Simulation summary

Formula  Space group  System  Functional  Result  lab value
Ni3Ag3Sn2  Pm  -1.6% uniaxial strain along [100]  PBEsol  lattice constant a 5.140 Å; lattice constant b 4.356 Å; lattice constant c 5.479 Å; density 9.990 g/cm³; mean distance to the nearest neighbour 2.596 Å; shortest distance from Ni to its first shell of neighbours 2.520 Å  -
Au$_3$AgCu$_4$Sn$_4$ intermetallic  Amm2, orthorhombic  -  PBEsol  lattice constant a 5.759 Å; lattice constant b 5.829 Å; lattice constant c 12.70 Å; density 11.12 g/cm³; mean distance to the nearest neighbour 2.672 Å  -
calcium platinum nickel boride (Ca$_3$PtNi$_6$B$_2$)  R$\bar{3}$m, rhombohedral  -  PBE  lattice constant a 5.153 Å; lattice constant c 21.69 Å  -
YSc2InN4  P2/m  +2.25% biaxial strain in the (001) plane  PBEsol  lattice constant a 5.739 Å; lattice constant b 3.343 Å; lattice constant c 5.640 Å; density 5.729 g/cm³; mean distance to the nearest neighbour 2.295 Å; shortest distance from N to its first shell of neighbours 2.255 Å  -
RuCuGa4  Pmmm  +0.75% biaxial strain in the (001) plane  LDA  lattice constant a 3.164 Å; lattice constant b 4.373 Å; lattice constant c 6.529 Å; density 8.152 g/cm³; mean distance to the nearest neighbour 2.519 Å; shortest distance from Cu to its first shell of neighbours 2.518 Å  -
tantalum vanadium oxide (Ta$_3$VO$_{10}$)  Pm, monoclinic  +2.4% biaxial strain parallel to (001)  LDA  lattice constant a 3.940 Å; lattice constant b 3.843 Å; lattice constant c 12.38 Å; density 6.677 g/cm³; mean distance to the nearest neighbour 1.838 Å; shortest distance from Ta to its first shell of neighbours 1.820 Å  -
Ba$_2$FeNbO$_6$ (barium ferroniobate)  Amm2, orthorhombic  -  PBE  lattice constant a 8.423 Å; lattice constant b 5.706 Å; lattice constant c 5.709 Å; density 6.288 g/cm³; mean distance to the nearest neighbour 2.142 Å; shortest distance from Nb to its first shell of neighbours 1.957 Å  -
cesium gadolinium silver chloride (Cs$_2$GdAgCl$_6$)  Fm$\bar{3}$m, cubic  -  PBEsol  lattice constant a 10.62 Å; density 4.130 g/cm³; mean distance to the nearest neighbour 2.862 Å  a = 10.758 Å (elpasolite (cubic K2NaAlF6 type), powder X-ray diffraction)
Ti3AlC2  P63/mmc  -2% biaxial strain in the (0001) plane  r²SCAN  lattice constant a 3.011 Å; lattice constant c 18.81 Å; density 4.378 g/cm³; mean distance to the nearest neighbour 2.213 Å; shortest distance from Al to its first shell of neighbours 2.884 Å; longest distance from Al to its first shell of neighbours 3.011 Å  unstrained Ti3AlC2 (312 MAX phase, P63/mmc): a = 3.075, c = 18.578 Å; unstrained Ti3AlC2 (hexagonal MAX phase, P63/mmc): density 4.25 g/cm³ (theoretical density)
SnAg$_2$Ga intermetallic  Fm$\bar{3}$m, cubic  P = 12 GPa  PBE  lattice constant a 6.606 Å; density 9.312 g/cm³; mean distance to the nearest neighbour 2.860 Å; mean distance from the Ga site to its 8 nearest neighbours 2.860 Å  -
Co2NiAl3  P-3m1  -  PBE  lattice constant a 4.060 Å; lattice constant c 4.972 Å; density 6.024 g/cm³; mean distance to the nearest neighbour 2.476 Å  -
zirconium titanium nickel silicide (Zr$_2$TiNiSi$_4$)  Pm, monoclinic  -3% biaxial strain parallel to (010)  PBEsol  lattice constant a 4.907 Å; lattice constant b 3.774 Å; lattice constant c 6.623 Å; density 5.524 g/cm³; mean distance to the nearest neighbour 2.415 Å; shortest distance from Ti to its first shell of neighbours 2.505 Å  -
Ta$_2$Nb$_2$C$_3$Si  R3m, rhombohedral  -  LDA  lattice constant a 3.105 Å; lattice constant c 35.38 Å; density 10.32 g/cm³; mean distance to the nearest neighbour 2.244 Å; shortest distance from Si to its first shell of neighbours 2.778 Å; longest distance from Si to its first shell of neighbours 3.105 Å  -
ordered GaP$_{0.8}$As$_{0.2}$  R3m, rhombohedral  -  PBE  lattice constant a 3.926 Å; lattice constant c 48.08 Å; density 4.249 g/cm³; mean distance to the nearest neighbour 2.391 Å  -
NaInCl4  R-3m  at 3 GPa  PBEsol  lattice constant a 4.804 Å; lattice constant c 19.73 Å; density 3.532 g/cm³; mean distance to the nearest neighbour 2.590 Å; shortest distance from In to its first shell of neighbours 2.390 Å; longest distance from In to its first shell of neighbours 2.390 Å  -
GeSi$_2$O$_6$  C2, monoclinic  -  PBE  lattice constant a 8.808 Å; lattice constant b 5.005 Å; lattice constant c 5.576 Å; density 3.038 g/cm³; mean distance to the nearest neighbour 1.645 Å; β of the conventional cell 90.68 °  -
ordered In$_{0.5}$Ga$_{0.5}$P$_{0.5}$As$_{0.5}$  R3m, rhombohedral  -  PBE  lattice constant a 4.142 Å; lattice constant c 20.29 Å; density 4.800 g/cm³; mean distance to the nearest neighbour 2.462 Å  -
GdCu$_2$Al$_{10}$ intermetallic  Cmcm, orthorhombic  -  PBE+U  lattice constant a 9.151 Å; lattice constant b 10.25 Å; lattice constant c 9.273 Å  -
In6AlP5As2  R3m  +3% biaxial strain in the (0001) plane  PBEsol  lattice constant a 4.277 Å; lattice constant c 70.12 Å; density 4.578 g/cm³; mean distance to the nearest neighbour 2.544 Å; shortest distance from In to its first shell of neighbours 2.546 Å; longest distance from In to its first shell of neighbours 2.633 Å  -
Pb2TeS  R-3m  -  PBEsol  lattice constant a 4.356 Å; lattice constant c 21.30 Å; density 8.172 g/cm³; mean distance to the nearest neighbour 3.028 Å  -
ordered Ta$_{0.25}$Nb$_{0.75}$N  R$\bar{3}$m, rhombohedral  P = 8 GPa  PBE  lattice constant a 3.105 Å; lattice constant c 30.29 Å; density 10.16 g/cm³; mean distance to the nearest neighbour 2.184 Å; shortest distance from N to its first shell of neighbours 2.174 Å; longest distance from N to its first shell of neighbours 2.215 Å  -
ordered InGa$_{0.5}$Al$_{0.5}$S$_3$  P$\bar{6}$m2, hexagonal  P = 2 GPa  PBEsol  lattice constant a 3.917 Å; lattice constant c 15.19 Å; density 4.268 g/cm³; mean distance to the nearest neighbour 2.410 Å; shortest distance from S to its first shell of neighbours 2.262 Å; longest distance from S to its first shell of neighbours 2.637 Å  -
VSnAs$_2$Cl$_2$  P2/m, monoclinic  P = 0.5 GPa  rVV10  lattice constant a 5.596 Å; lattice constant b 3.292 Å; lattice constant c 7.792 Å; density 4.791 g/cm³; mean distance to the nearest neighbour 2.478 Å  -
MnAs (manganese monoarsenide)  Pnma, orthorhombic  -  PBEsol  lattice constant a 5.410 Å; lattice constant b 3.374 Å; lattice constant c 5.970 Å; density 7.915 g/cm³; mean distance to the nearest neighbour 2.335 Å; shortest distance from Mn to another atom 2.335 Å  MnAs (P63/mmc): density 6.3 g/cm³
CdSnSTe  P4/mmm  at 4 GPa  r²SCAN  lattice constant a 4.194 Å; lattice constant c 5.655 Å; density 6.522 g/cm³; mean distance to the nearest neighbour 2.828 Å; mean distance from the Cd site to its 6 nearest neighbours 2.920 Å  -
LaYGa2O6  R32  +1% uniaxial strain along [0001]  PBEsol  lattice constant a 5.466 Å; lattice constant c 13.22 Å; density 6.746 g/cm³; mean distance to the nearest neighbour 2.036 Å; shortest distance from La to its first shell of neighbours 2.353 Å; longest distance from La to its first shell of neighbours 2.353 Å  -
Pb$_7$GeO$_8$  Cm, monoclinic  -  rev-vdW-DF2  lattice constant a 5.095 Å; lattice constant b 4.932 Å; lattice constant c 23.65 Å; density 9.228 g/cm³; mean distance to the nearest neighbour 2.189 Å; β of the conventional cell 90.55 °  -
NaYF4  R-3m  +0.5% uniaxial strain along [0001]  PBE  lattice constant a 3.939 Å; lattice constant c 19.24 Å; density 3.620 g/cm³; mean distance to the nearest neighbour 2.272 Å; shortest distance from Y to its first shell of neighbours 2.154 Å; longest distance from Y to its first shell of neighbours 2.333 Å  unstrained NaYF4 (β, fluorite structure, Fm-3m): density 3.87 g/cm³ (298 K)
CuZr intermetallic  Cmcm, orthorhombic  -  PBEsol  lattice constant a 3.189 Å; lattice constant b 10.40 Å; lattice constant c 4.082 Å; density 7.588 g/cm³; mean distance to the nearest neighbour 2.617 Å  CuZr (amorphous): density 7.3 g/cm³ (melt-spun metallic glass ribbon)
IrCu intermetallic  P$\bar{1}$, triclinic  -  r²SCAN  lattice constant a 4.370 Å; lattice constant b 6.009 Å; lattice constant c 6.043 Å; density 15.38 g/cm³; mean distance to the nearest neighbour 2.435 Å; shortest distance from Ir to another atom 2.460 Å  -
BiSbS$_3$  R3m, rhombohedral  -  PBE+D3(BJ)  lattice constant a 3.944 Å; lattice constant c 27.25 Å; density 5.794 g/cm³; mean distance to the nearest neighbour 2.734 Å; shortest distance from S to its first shell of neighbours 2.672 Å; longest distance from S to its first shell of neighbours 2.951 Å  -
GaAl$_2$PAs$_2$  P3m1, trigonal  -1.2% biaxial strain parallel to (0001)  PBEsol  lattice constant a 3.913 Å; lattice constant c 9.770 Å; density 3.902 g/cm³; mean distance to the nearest neighbour 2.395 Å; shortest distance from P to its first shell of neighbours 2.362 Å; longest distance from P to its first shell of neighbours 2.384 Å  -